Computed values

compound & space group & case & theory & elastic strain energy [meV/atom] & average in-plane normal stress (+ tensile, − compressive) [GPa] \\
\hline
BaCaTi2O6 & P4mm & +1.5% biaxial strain in the (001) plane & DFT-PBE & 2.033 & 1.751 \\